## am-InGaZnO₄, O atom (bonded to 2 In, 1 Ga and 1 Zn; 3.40 Å from the defect) at an O vacancy holding one H (charge -1; as H on metal; the missing O was bonded to 2 Ga and 1 Zn; nearest metals Ga at 1.9 Å, Zn at 2.5 Å, Ga at 2.9 Å, Ga at 3.1 Å and In at 3.6 Å)
LAK on r²SCAN geometries results
remark: such values missed their lab check; a learned potential made the glass; metals trap two of the electrons, and in HSE06 such forms are almost never as stable as charge +1; includes a lasting rearrangement of the glass; the sign means little, as η is near 1
NQCC C_Q for ¹⁷O: -2.88 MHz